Calculated properties

PbYPS in P4/mmm (ε$_{biax}$ = +1.2% in the (001) plane) was studied in PBE, where its cell length a equals 4.155 Å, its c-axis lattice parameter equals 5.817 Å, its calculated density equals 5.939 g/cm³, its mean NN distance equals 2.908 Å, its shortest S–neighbor distance in the first coordination shell equals 2.908 Å and its d$_{max}$ from S to its first coordination shell equals 2.938 Å.
TaNbCN in P4/mmm (+2.4% biaxial strain in the (001) plane, other dimensions held) was studied in PBE, where its calculated electronic band gap equals 0.00 eV.